DFT results

Al2Gd3Ni6 in Im-3m by r2SCAN meta-GGA => reflectance (450 nm) 51 %, reflectance (550 nm) 62 %, reflectance (633 nm) 64 %, reflectance (650 nm) 65 %
CuNaO4Pt in C2/m by r2SCAN+U => energy of formation -1.0 eV/atom
Mg11Y3 in Immm by r2SCAN meta-GGA => volume 25 Å³/atom
InLa2Y in P4/mmm by r2SCAN meta-GGA => energy of formation -0.4 eV/atom